{"formula": "a-In-Zn-O (cation ratio In:Zn = 5:1)", "case": "In atom (bonded to 5 O; 3.42 Å from the defect) at interstitial H (charge -1; as H on metal; nearest metals Zn at 1.7 Å, In at 1.9 Å, In at 2.3 Å, In at 3.1 Å and In at 3.4 Å)", "xc": "r2SCAN meta-GGA", "remark": "not checked against measurements; a learned potential made the glass; usually not the lowest form at this charge; without the cell's charged background, about 0.2 eV higher per unit of positive charge; with the core hole its sign may differ", "initial-state indium 1s core-electron binding energy minus its mean value in the film without defects [eV]": -0.06, "initial-state ΔBE(In 1s) vs. the same atom without the defect [eV]": -0.01}